DFT results

r²SCAN+rVV10 gives an F atom (in C4F4; bonded to C, and to Hf of the surface) of reacted hexafluorobutadiene (split into C4F4 (on Hf and O) and 2 × F (on Hf)) on bare monoclinic HfO2(001) (coverage 0.95 per nm²) (remark: the surface is metastable, as it has a lower form; other products may be lower) a d(F–C) of 1.55 angstrom, a bond length between adsorbate F and surface Hf of 2.31 angstrom and a vertical position with respect to the top non-H surface atom prior to adsorption of 0.7 angstrom.
r²SCAN+rVV10 predicts that an F atom (bonded to C) of intact adsorbed CF on Ru(0001), with a full layer of H in fcc hollows (coverage 0.99 per nm²) (remark: at best metastable, as a reacted form is lower; a bond of the surface opens) has a d(F–C) of 1.32 angstrom and a vertical position with respect to the top non-H surface atom prior to adsorption of 2.7 angstrom.